r2SCAN predicts that an O atom (bonded to 2 In and 1 Ga; 3.83 Å from the defect) at an O vacancy holding one H (charge -1; as H on metal; the missing O was bonded to 3 Ga; nearest metals Ga at 2.0 Å, Ga at 2.0 Å, Ga at 2.6 Å, In at 3.2 Å and Ga at 3.3 Å) in amorphous indium gallium oxide with an atomic In:Ga ratio of 1:2 (remark: such values missed their lab check; a learned potential made the glass; metals trap two of the electrons, and in HSE06 such forms are almost never as stable as charge +1) has a ¹⁷O quadrupolar coupling constant C_Q of 5.00 MHz and an EFG tensor asymmetry of 0.32.

r2SCAN+rVV10 predicts that an O vacancy near the interface between amorphous SiO2 and monolayer MoS2, SiO2 on top (depth 3.5 Å in a-SiO2 from interface 2, 2-fold Si-coordinated site, EF = EV(1L-MoS2), O2 molecule as reference) (remark: one site in one model; not checked against measurements) has a formation energy for a defect charge of 0 of 6.03 eV.

DD-PBE0 on HSE06 geometries predicts that Li replacing Ga (Li_Ga) in zinc-blende gallium phosphide [F-43m, No. 216] (charge -1, spin 1/2, about C3v symmetry, nucleus: Ga with 4 P at 2.36 to 2.37 Å, 4.39 Å from the atom with the most spin, mean of 3 alike) (remark: the isotropic part lacks core polarization) has an A_iso(⁶⁹Ga) of -12.5 MHz and an anisotropic part (A∥ − a_iso)/2 of the ⁶⁹Ga hyperfine interaction of -0.32 MHz.

RPBE//rev-vdW-DF2 gives the reaction Zr(MeCp)2* → Zr(cyclo[C(CH2)CHCHCHCH])(MeCp)* + H* on Al-terminated D023-ZrAl3(110) an activation barrier relative to the adsorbed reactant of 1.41 eV.

HSE06 on r2SCAN geometries predicts that an O atom (bonded to 1 Ga and 2 Zn; 2.51 Å from the defect) at an O vacancy (charge +2; the missing O was bonded to 1 Ga and 3 Zn; nearest metals Zn at 2.0 Å, Zn at 2.4 Å, Zn at 2.6 Å, Ga at 2.6 Å and Zn at 3.0 Å) in amorphous gallium zinc oxide with an atomic Ga:Zn ratio of 1:5 (remark: such values missed their lab check; a learned potential made the glass) has a ¹⁷O quadrupolar coupling constant C_Q of 3.51 MHz.

HSE06 gives an Al–B defect pair (Al_B–B_N) in h-boron nitride (at the measured lattice, charge +3, spin 1/2, about Cs symmetry, nucleus: B with 3 N at 1.42 to 1.51 Å, 2.55 Å from the atom with the most spin, mean of 2 alike) a nuclear quadrupole coupling constant of ¹¹B of 3.66 MHz, an asymmetry parameter of the electric-field-gradient (EFG) tensor of 0.45, a Voronoi spin population of the atom of 0.015 electrons, a s-projected spin magnetization within the atom's PAW sphere of 0.004 electrons and a PAW-sphere p spin population of the atom of 0.009 electrons.

harmonic transition-state theory on rev-vdW-DF2 predicts that the reaction SiCH3* + H* → CH4* + Si* on Ni/Si-terminated NiSi(010) (axes b < a < c) (remark: this method missed its lab check on barriers) has a log10(kf/s⁻¹) at 200 °C, per site at unit coverages of -7.8, a log10(kf/s⁻¹) at 300 °C, per site at unit coverages of -4.2, a log10(kf/s⁻¹) at 400 °C, per site at unit coverages of -1.6 and a 300 °C reverse rate constant per site at unit coverages, log10(k/s⁻¹) of -1.1.

PBEsol on rescaled r2SCAN geometries gives a freestanding 0.24-nm-thick (110)-oriented thin film of Al1 Sc1 [Pm-3m, No. 221] (1 monolayer, 300 K, transport along [001]) (remark: not checked against measurements; the relaxation wasn't fully converged) a ballistic conductance per unit width at E − EF = -0.2 eV of 4.96 G₀/nm, a ballistic conductance per unit width at E − EF = -0.1 eV of 4.92 G₀/nm, a ballistic conductance per unit width at E − EF = +0.1 eV of 3.92 G₀/nm and a ballistic conductance per unit width at E − EF = +0.2 eV of 3.41 G₀/nm.